Computed values

Formula	Symmetry	Functional	Remark	Enthalpy of mixing ΔH_mix from the F-43m end members TiPdSn and ZrPdSn [meV atom⁻¹]
Zr3TiPd4Sn4	P-43m, no. 215	RPBE	doubtful: it includes the strain energy of another functional's geometry	7.382